1. Pd5Te [C2/m], (0 1 0)-oriented surface, Pd5Te-terminated, with Pd5Te beneath: r2SCAN surface formation energy 1.10 J/m²
2. Ba3In(BO3)3 [R-3], (31-42)-oriented surface, terminated by Ba (out of Ba3B3O3), with O, half a layer of O, half a layer of O, Ba2B3O3 (out of Ba3B3O3) and 3 O beneath: r2SCAN surface formation energy 0.98 J/m²
3. CuIn3P2Te2 [P-4m2], (1 1 4)-oriented surface, CuIn3P2Te2-terminated, with CuIn3P2Te2 beneath: r2SCAN+rVV10 surface formation energy 0.64 J/m²
4. Rb2RuO4 [Pnma], (1 0 1)-oriented surface, terminated by half a layer of O, with half a layer of O and RuO2 beneath: r2SCAN surface formation energy 0.31 J/m²
5. MnIrSi [Pnma], (1 0 1)-oriented surface, MnSi-terminated, with Mn beneath: r2SCAN surface formation energy 1.90 J/m²
6. La2NbO5 [I4/m], (1 0 1)-oriented surface, O-terminated, with La beneath: r2SCAN surface formation energy 0.63 J/m²
7. Ca5As4P4 [C2/m], (1 1 0)-oriented surface, terminated by half a layer of Ca, with As beneath: r2SCAN surface formation energy 0.86 J/m²
8. SrAgTeF [P4/nmm], (100) surface, ending in SrAgTeF over SrAgTeF: r2SCAN surface formation energy 0.58 J/m²
9. Au3SnSb2 [I4/mmm], (0 0 1)-oriented surface, Au-terminated, with Sb beneath: r2SCAN surface formation energy 0.27 J/m²
10. Cs6GaSb3 [P21/m], (1 0 -1)-oriented surface, Cs-terminated, with Cs and Ga beneath: r2SCAN+rVV10 surface formation energy 0.35 J/m²
11. Zn3(AsO4)2 [P21/c], (0 1 1)-oriented surface, terminated by O (out of AsO), with Zn, O, As (out of AsO) and O beneath: r2SCAN surface formation energy 0.52 J/m²
12. AgTi3S6 [P-31c], (10-10) surface, ending in AgTi2S4 over Ti2S4: r2SCAN surface formation energy 0.60 J/m²
13. BiAlO4 [Cmmm], (3 3 1)-oriented surface, O-terminated, with BiAlO2 beneath: r2SCAN surface formation energy 0.96 J/m²
14. Rb2Se5 [P212121], (0 0 1)-oriented surface, Se-terminated, with RbSe beneath: r2SCAN+rVV10 surface formation energy 0.23 J/m²
15. Ba5In2Al2IrO13Cl [P63/mmc], (11-20) surface, ending in 4 O over Ba5In2Al2IrO5Cl: r2SCAN surface formation energy 0.92 J/m²
16. Ba3Ti2O7 [I4/mmm], (100) surface, ending in Ba3Ti2O7 over Ba3Ti2O7: r2SCAN surface formation energy 1.07 J/m²
17. YbNi3 [R-3m], (10-11) surface, ending in half a plane of Yb over Ni: r2SCAN surface formation energy 1.76 J/m²
18. Lu2In [P63/mmc], (11-20) surface, ending in Lu2In over Lu2In: r2SCAN surface formation energy 1.04 J/m²
19. Ag2Te4O11 [P-1], (0 0 1)-oriented surface, terminated by half a layer of Te, with Ag beneath: r2SCAN surface formation energy 0.61 J/m²
20. C8H14N2O9Sr [C2/c], (1 0 0)-oriented surface, terminated by half a layer of SrO, with H beneath: r2SCAN+rVV10 surface formation energy 0.62 J/m²
21. Nb2V3Cr [R-3m], (01-12)-oriented surface, terminated by half a layer of V, with Nb beneath: r2SCAN surface formation energy 3.12 J/m²
22. Zr2Al4C5 [R-3m], (10-11)-oriented surface, C-terminated, with Zr and Al beneath: r2SCAN surface formation energy 2.82 J/m²
23. Ca2GaGeP [P21/m], (0 0 1)-oriented surface, Ca-terminated, with Ge beneath: r2SCAN+rVV10 surface formation energy 0.78 J/m²
24. BaVN2 [Cmce], (0 1 0)-oriented surface, Ba-terminated, with N beneath: r2SCAN surface formation energy 0.54 J/m²
25. Ba2CoUO6 [Fm-3m], (110) surface, ending in half a plane of O over Ba2CoUO2: r2SCAN+U surface formation energy 0.90 J/m²
26. Nb3P [P42/n], (0 0 1)-oriented surface, terminated by Nb (out of NbP), with P (out of NbP) and 2 Nb beneath: r2SCAN surface formation energy 2.43 J/m²
27. B82-Zr2Al [P63/mmc], (0001)-oriented surface, terminated by half a layer of Zr, with ZrAl beneath: r2SCAN surface formation energy 2.00 J/m²
28. Pb(OH)Cl [Pnma], (1 0 1)-oriented surface, Cl-terminated, with H beneath: r2SCAN surface formation energy 0.19 J/m²
29. SrCa4Se5 [C2/m], (0 1 0)-oriented surface, SrCa4Se5-terminated, with SrCa4Se5 beneath: r2SCAN+rVV10 surface formation energy 0.99 J/m²
30. enargite-type Cu3SbS4, (1 1 0)-oriented surface, CuS-terminated, with S beneath: r2SCAN surface formation energy 0.25 J/m²
31. Ag2RhF5 [Cmcm], (0 0 1)-oriented surface, AgF2-terminated, with RhF beneath: r2SCAN surface formation energy 0.23 J/m²
32. RbNaLi6Si2O8 [C2/m], (0 0 1)-oriented surface, Rb-terminated, with 2 O beneath: r2SCAN surface formation energy 0.63 J/m²